Simulation summary

Formula & Space group & Case & Theory & Result \\
\hline
ScPd5Zn4 & P4/mmm & - & AM05 & density of electronic states g(E) within roughly 0.2 eV on either side of the Fermi level 0.330 states/eV per atom \\
orthorhombic Hf4Ir3Cu & Pmm2 & neutral Hf vacancy (V_Hf) (next to 2 Hf and 7 Ir), 32-atom supercell, referenced to the pure elements & DFT-r2SCAN & formation energy 4.26 eV \\